When the reaction O-H* + HBpin → O-B(pin)* + H2 (HBpin = pinacolborane) on amorphous Al2O3 surface bearing 7.2 OH groups per nm² (at a gas pressure of 10 Pa, in a 1.11 nm² simulation cell) is calculated with transition-state theory on r2SCAN+rVV10 (remark: this method missed its lab check on sticking probabilities; a higher saddle may lie on the way; includes a surface proton's move; one patch of a glass that a learned potential made; other bonds change too; the slab has a lower form), the common logarithm of the net per-site reaction rate in s⁻¹ at 150 °C, competition from other reactions ignored is 3.7, the common logarithm of the net per-site reaction rate in s⁻¹ at 250 °C, competition from other reactions ignored is 3.3, the common logarithm of the net per-site reaction rate in s⁻¹ at 350 °C, competition from other reactions ignored is 2.5 and the common logarithm of the net per-site reaction rate in s⁻¹ at 450 °C, competition from other reactions ignored is 2.0.
We ran transition-state theory on optB88-vdW//r2SCAN+rVV10 on the reaction HfCp(NMe2)3 → Hf(C5H5)(NMe2)2* + NMe2* (HfCp(NMe2)3 = (cyclopentadienyl)tris(dimethylamido)hafnium) at a full inhibitor layer of pyridine (bound by pyridine → C5H4N* + ½ H2; 4.7 per nm²) on bare W(110) slab (at a gas pressure of 10 Pa, in a 1.48 nm² simulation cell) (remark: not checked against measurements; from a constrained structure, not a true saddle; with estimated vibrations) and found that its log10 k_fwd (k_fwd in s⁻¹, adsorbed reactant) at 250 °C is -47.5.
We ran rev-vdW-DF2//r2SCAN+rVV10 on HfCl4 on AlN(10-10) with each top-layer Al capped by one F and each top-layer N by one H (non-dissociative adsorption, θ = 1.08 nm⁻²) (remark: not checked against measurements) and found that its E_slab+ads − E_slab − E_ads,free is -1.07 eV.
We ran r2SCAN meta-GGA on the V_{O}–Li_{Mg} pair in periclase (MgO) (lowest-energy configuration for each charge state) (remark: the supercell may bias an open shell's anisotropy; not checked against measurements) and found that its minimum dE_f/dε over defect orientations for biaxial tensile strain in the (001) plane, charge state 0 is -24 meV/%, its largest (most positive or least negative) strain derivative of the formation energy among defect orientations, (001) biaxial tension, q = 0 is -6 meV/%, its strain derivative of the defect formation energy for uniaxial stress along [110] (tensile strain positive), charge state 0, minimum over defect orientations is -12 meV/% and its strain derivative of the defect formation energy for uniaxial stress along [110] (tensile strain positive), charge state 0, maximum over defect orientations is -3 meV/%.
We ran r2SCAN+rVV10 on Al(110) slab, initially bare, with Br surface coverage of 1.1 atoms per square nanometre (periodic surface cell, 0.90 nm² in area) (remark: this method missed its lab check on level shifts) and found that its work function Φ is 4.69 eV and its modification-induced work function change, ΔΦ is 0.51 eV.
We ran r2SCAN+rVV10 on dimethylaluminium chloride adsorbed on Ge(100)-(2×1) terminated by one H on each dimer atom (non-dissociative adsorption, θ = 0.78 nm⁻²) and found that its shortest Al_ads–H_surf bond distance is 1.90 Å, its largest change in aluminum-chlorine bond length on adsorption is 0.043 Å and its largest change in aluminum-carbon bond length on adsorption is 0.013 Å.
We ran transition-state theory on rev-vdW-DF2//r2SCAN+rVV10 on the reaction Ru(chd)(CO)3 → Ru(chd)(CO)2* + CO* (Ru(chd)(CO)3 = tricarbonyl(1,3-cyclohexadiene)ruthenium) at a full inhibitor layer of ethanol (bound by EtOH → C2H5O* + ½ H2; 5.7 per nm²), less one molecule per cell, on bare Ru(0001) slab (at a gas pressure of 10 Pa, in a 1.57 nm² simulation cell) (remark: not checked against measurements; from a constrained structure, not a true saddle; the inhibitors move aside, over an unknown barrier; the rate leaves out the wait in a deeper state, so may be far too fast; the top may be a constrained point on the way into the layer; with estimated vibrations) and found that its common logarithm of the net per-site reaction rate in s⁻¹ at 150 °C, competition from other reactions ignored is -11.2, its common logarithm of the net per-site reaction rate in s⁻¹ at 250 °C, competition from other reactions ignored is -9.7 and its common logarithm of the net per-site reaction rate in s⁻¹ at 350 °C, competition from other reactions ignored is -8.7.
We ran r2SCAN ΔSCF on r2SCAN+rVV10 geometries on an N atom (bonded to 2 N, and to Hf of the surface) of intact adsorbed benzotriazole on amorphous HfO2 with 6.7 OH per nm² (coverage 0.84 per nm²) (remark: its lab check passed, but had no case like this; one small patch, and a learned potential made the glass; less sure, as electrons probably drifted into a level that the hole pulls down) and found that its N 1s BE (vs. E_vac of the adsorbate-free surface, one-point calibration to experiment) is 405.56 eV.